an extra Ar atom in amorphous Ti37Al27C36, in one cell, at the highest saddle of the easiest endless path, with nearby atoms Al 2.55, Al 2.60, Al 2.65, Al 2.85, Al 3.07, Al 3.11, Al 3.22, Ti 3.45, Ti 3.56 Å away, without zero-point energy by RPBE on rescaled r2SCAN geometries (remark: not checked against measurements; a site's energy may be too low, if the glass itself settled; a most stable site has a host atom moved to another place, and a lower one may have been missed; for H in metallic glasses such barriers are mostly above the measured ones; a learned potential made the glass) → diffusion activation energy ED 2.46 eV
orthorhombic HfO2 [Pca21], Si_Hf–v_O, defect charge 0, O site with CN = 3, C1 point symmetry by HSE06 at r2SCAN's lattice → average Si–O bond length over 2 bonds to the defect Si 1.751 Å
bcc Ta Σ5 (310)[001] symmetrical tilt grain boundary with Cu impurity, Ta substitutional site, 1.0 Å off the boundary plane, 1 solute/1.04 nm² by r2SCAN (remark: this method missed its lab check) → solute binding energy relative to a substitutional site in bulk Ta, negative if bound -0.43 eV
rutile TiO2 [P42/mnm], F_O–v_Ti, charge -3, atom: Ti with 5 O at 1.78 to 2.10 Å and 1 F at 1.95 Å, 1.9 Å from the defect by r2SCAN → Ti Bader charge q (ground state) 2.33 e, change in Ti Bader charge relative to the perfect crystal -0.01 e
non-crystalline Ga-Zn oxide of metal composition Ga:Zn = 2:1, O atom (bonded to 1 Ga and 2 Zn; 3.56 Å from the defect) at an O vacancy (charge +2; the missing O was bonded to 2 Ga and 1 Zn; nearest metals Ga at 2.3 Å, Zn at 2.3 Å, Ga at 2.4 Å, Ga at 3.1 Å and Ga at 3.4 Å) by r2SCAN (remark: not checked against measurements; a learned potential made the glass; without the cell's charged background, about 0.2 eV higher per unit of positive charge; with the core hole its sign may differ) → initial-state oxygen 1s core-electron binding energy minus its mean value in the film without defects -0.38 eV, initial-state O 1s core-level binding energy shift relative to the same atom in the defect-free structure 0.24 eV
polar orthorhombic (Pca21) ZrO2 with Ce on 12.5% of the cation sites, clamped to the polar phase's (111) plane at -2% biaxial strain, in its own lowest orientation, one quasi-random Zr28Ce4O64 cell by LDA (remark: not checked against measurements) → ΔE vs. polar Pca21 film -0.4 meV per formula unit
amorphous In-Ga-Zn oxide (In:Ga:Zn = 2:3:1), O atom (bonded to 1 In and 2 Ga; 2.98 Å from the defect) at an O vacancy (charge 0; the missing O was bonded to 2 In and 2 Ga; nearest metals In at 1.9 Å, Ga at 1.9 Å, Ga at 2.4 Å, In at 2.4 Å and In at 3.6 Å) by HSE06 on r2SCAN geometries (remark: such values missed their lab check; a learned potential made the glass) → ¹⁷O quadrupole coupling C_Q (eQV_zz/h) 5.81 MHz
V_O in amorphous In-Ta-O (In:Ta = 5:1 at. ratio) by HSE06 (relaxed in HSE06) (remark: a learned potential made the glass; not checked against measurements) → σ over sites of the lowest single-hop barrier for vacancy migration, charge +2 0.34 eV
wurtzite BeO [P63mc], interstitial K by r2SCAN → nearest-neighbour distance dNN of K (neighbour: O), charge +1 2.10 Å, nearest-neighbour distance dNN of K (neighbour: O), charge 0 2.09 Å
first transition state in the aqueous oxidation of the Ge-Ge bond of Ge(OH)3-GeH3 (a cluster model of germanium) by H2O2 with F⁻, 3 further explicit waters, etchant at 1 mol/L, its parts already together, multistep oxidation; at this point: Ge-O forms and H transfer by ωB97M-V/SMD//B3LYP-D4 → bond order (Wiberg) of the Ge–Ge linkage to the departing fragment 0.91, q_IAO(central Ge) 1.32 e, charge of the departing Ge atom in the intrinsic atomic orbital basis 0.28 e, Wiberg bond index of the forming Ge–O bond 0.22
zinc-blende InP [F-43m], Cd on In's site next to P on In's site, in its lowest form at each charge by r2SCAN → Ω_rel for q = -1 with EF at the valence-band maximum -12.6 Å3, relaxation volume in charge state -1 with the Fermi level at the conduction band minimum -26.3 Å3, lower bound over defect orientations of the formation energy change per unit tensile biaxial strain in the (001) plane, charge -1, Fermi level at VBM 45 meV/%, largest (most positive) strain derivative of the formation energy among defect orientations, (001) biaxial tension, charge state -1, Fermi level at the valence band maximum 51 meV/%, dE_f/dε for uniaxial stress ∥ [110] (ε > 0 in tension, q = -1, EF = E_VBM, min. over orientations) -9 meV/%, max. dE_f/dε over orientations (uniaxial stress ∥ [110], tensile ε > 0, q = -1, EF = E_VBM) 58 meV/%
non-crystalline In-Ga oxide of metal composition In:Ga = 2:1, Ga atom (neighbours O at 1.88, 1.89, 1.90 and 2.00 Å; H at 1.77 Å; nearest metal In at 2.96 Å; 1.77 Å from the defect) at interstitial H (charge -1; as H on metal; nearest metals Ga at 1.8 Å, In at 1.9 Å, Ga at 2.5 Å, Ga at 2.9 Å and Ga at 3.1 Å) by HSE06 ΔSCF on r2SCAN geometries (remark: not checked against measurements; a learned potential made the glass; usually not the lowest form at this charge; without the cell's charged background, about 0.2 eV higher per unit of positive charge) → Ga 2p XPS binding energy shift vs. the mean over Ga atoms in the defect-free film -0.28 eV
atomic H on the Si-terminated C49-TiSi2(021) surface, axes a < c < b, 1.2 H atoms/nm², most stable site by rev-vdW-DF2 (remark: the real surface would probably be partly covered by its own adatoms) → H z-coordinate relative to the top atoms of the clean slab (positive towards vacuum) 0.58 Å, closest hydrogen–silicon contact distance 1.57 Å, Bader charge on H -0.60 e
initially bare Mo(110), then modified (added F: 3.6 per nm²), recoil ejection of F from the surface, kick along the outward normal to the F atom, which has 3 F-Mo bonds to the surface and is outermost, 0.84 nm² cell at 0 K by r2SCAN molecular dynamics (remark: this method missed its lab check on differences between elements' cohesive energies; the fragment may still share charge with the slab where its flight was stopped) → recoil energy threshold 5.55 eV, threshold recoil energy divided by the unrelaxed removal energy 1.02
otherwise H-covered diamond(001)-2×1, reaction B(CH3)3(g) → B(CH3)2* + CH3* (dissociative adsorption) at the two atoms of one dimer (bare C and bare C), 1.01 nm² cell by transition-state theory on ωB97M-V//r2SCAN+rVV10 with a CCSD(T) cluster correction (remark: r2SCAN+rVV10 missed its lab check on barriers) → decadic logarithm of the rate per available site in 1/s, from the gas phase over the barrier, at 1 Torr and 700 °C -3.1, decadic logarithm of the rate per available site in 1/s, from the gas phase over the barrier, at 1 Torr and 900 °C -2.6, decadic logarithm of the rate per available site in 1/s, from the gas phase over the barrier, at 1 Torr and 1100 °C -2.3, log10 of the surface reaction rate constant in s⁻¹, starting from the adsorbed state, at 700 °C 6.0, log10 of the surface reaction rate constant in s⁻¹, starting from the adsorbed state, at 900 °C 6.7, log10 of the surface reaction rate constant in s⁻¹, starting from the adsorbed state, at 1100 °C 7.2
α-cristobalite SiO2(101) with OSi(CH3)3 and OH surface densities of 2.4 and 2.4 nm⁻², respectively, band of the bend of OH bonded to Si (mixed with the Si-O stretch of OH bonded to Si; motion of the slab's own bonds; one mode per cell) at the reacting site before the step O-H* + SiMe3(NMe2) → O-SiMe3* + HNMe2, simulation cell of 1.6 nm² by r2SCAN+rVV10 (remark: not checked against measurements; one of several forms of this termination; less sure, as it couples to atoms that were held) → infrared band strength per cell for out-of-plane polarisation 97 km/mol
amorphous In2O3 (a-In2O3), O atom (bonded to 4 In; to 3 In without the defect; 3.31 Å from the defect) at interstitial H (charge -1; as a hydroxyl; nearest metals In at 2.3 Å, In at 2.6 Å, In at 2.7 Å, In at 2.9 Å and In at 3.0 Å) by HSE06 on r2SCAN geometries (remark: such values missed their lab check; a learned potential made the glass; metals trap two of the electrons, and in HSE06 such forms are almost never as stable as charge +1; includes a lasting rearrangement of the glass; the sign means little, as η is near 1) → ¹⁷O quadrupole coupling C_Q (eQV_zz/h) 3.01 MHz
fluorinated monoclinic ZrO2(001), with 7.5 bridging F per nm², after replacing 1.9 O per nm² by 2 F each, removal of one surface atom as ZrF4(g), 1.07 nm² cell by rev-vdW-DF2//r2SCAN+rVV10 (remark: not checked against measurements; a rebuilt layer, which a real surface needn't reach; an upper bound) → removal energy at the easiest site found, with any ligands taken from the surface 3.80 eV
bare β-Si3N4(0001), C atom (bonded to 3 H and N; one of 8 alike) of intact adsorbed Hf(NMe2)4, coverage 0.67 per nm² by r2SCAN ΔSCF on r2SCAN+rVV10 geometries (remark: not checked against measurements; the surface is metastable, as it has a lower form; partly dissociated, with a bond stretched by over 18%) → C 1s CLS referenced to C bonded to 3 H and N in free Hf(NMe2)4, average of 8 like atoms 0.31 eV, initial-state contribution to the C 1s core-level binding-energy shift relative to C bonded to 3 H and N in gaseous Hf(NMe2)4, averaged over 8 such atoms 1.31 eV, screening contribution to the C 1s CLS relative to gas-phase TDMAHf (C bonded to 3 H and N, averaged over 8 such atoms) -1.00 eV
bare W(110), surface W atom (bonded to H and 10 W, and to C of the adsorbate; level with the adsorbate-free surface's top heavy atom; one of 3 alike) beside the adsorbed product of the step C5H5* → C5H4* + H* (earlier: Cp is adsorbed alone), coverage 0.88 per nm² by RPBE ΔSCF on r2SCAN+rVV10 geometries (remark: its lab check passed, but had no case like this; the product may have lower forms) → W 4f7/2 core-level binding energy relative to EF (calibrated against one experimental peak) 31.17 eV, EB(W 4f7/2) − EB(substrate W 4f7/2) -0.22 eV
adsorbate-free RuO2(110), ordered monolayer of the alcohol C4H10O (R-OH → RO* + H*, R = butyl, H* on a surface anion), molecules packed at 2.55 per nm², 1 to a cell by rev-vdW-DF2 (remark: not checked against measurements; r2SCAN+rVV10's magnetism here may be an artefact; without spin, though the layer may be magnetic) → grafting energy per molecule from the vapour onto the ungrafted surface (favourable when negative) -2.21 eV, area-normalised energy of reaction between the uncoated substrate and the vapour (negative when exothermic) -5.6 eV/nm²
Zn substituting for W in amorphous W4N, averaged over the different sites by RPBE on r2SCAN geometries (remark: not checked against measurements; a learned potential made the glass; only 2 sites gave a value; sites were chosen for an easy hop of the host's atom) → defect-pair binding energy with a neighbouring V_W (positive: attractive, negative: repulsive) 0.11 eV, jump barrier into an adjacent tungsten vacancy 0.29 eV, ΔQ relative to W self-diffusion (ΔEm − Eb, vacancy mechanism, Eb > 0 for attraction) -0.69 eV
lattice diffusion of As in fcc Ir by RPBE (remark: the same calculation in r2SCAN missed its lab check) → relative energy of substitutional As, referenced to the most stable As state there 0.00 eV, relative stability of the As_Ir–V_Ir pair (energy above the most stable As state there) 1.01 eV
Ca/Zr co-substituted GaN in the layered hexagonal phase, kept flat, with cation-site fractions of 16.7% and 16.7%, respectively, on a wurtzite-phase (0001) template at -2% epitaxial strain, single quasirandom Ga32Ca8Zr8N48 supercell by r2SCAN+rVV10 → cell volume divided by the number of cation sites 25.35 Å3, c/a 1.646, half the trace of the in-plane stress tensor (tensile positive) -16.2 GPa